rhombohedral Ti₂Ru₃As₂(011̄2) surface (space group R3m), As-terminated, with As and 2 Ru beneath, from the bulk band edges
functional: r²SCAN
electron affinity: 4.38 eV

Ba4Ti3O10 (space group Fmm2), Ho on Ba's site, site 8c at 0 0.07 0
functional: HSE06
remark: further charges may be stable; 4f levels left out
(+/0) donor level above the valence band: 3.64 eV
(+/0) donor level below the conduction band: 0.20 eV